Simulation summary

When threefold-coordinated Si (three Si neighbours) with added CH3, close to the interface of HfO2 on Si(001) (0.6 Å below the upper HfO2/Si(001) interface (interface 1), in the Si) is calculated with HISS (remark: one site in one model; the site was built around H, so may be tight; a lower structure may be missing; its depth differs with its charge; not checked against measurements), the binding energy with respect to a gas-phase CH3 radical, positive when bound, with charge q = 0 before and after is 2.08 eV, the Eb (>0 bound, free CH3 radical reference) at midgap EF of Si is 2.08 eV and the energy to remove the bound CH3 as a free radical, with EF at the CBM of Si is 1.86 eV.